Q: What does rVV10 give for trigonal InGa₇Se₆S₂ (P3m1) (-2% uniaxial strain along [11-20])?
A: The energy relative to the unstrained cell is 2.531 meV/atom and the uniaxial stress, positive in tension is -1.633 GPa.

Task: estimate the PET-MAD-S 1.6 (machine-learned potential) result for monoclinic LuTaS₄ (C2/c) (+1% uniaxial strain along [001]).
Answer: energy relative to the unstrained cell 0.846 meV/atom and uniaxial stress, positive in tension 1.290 GPa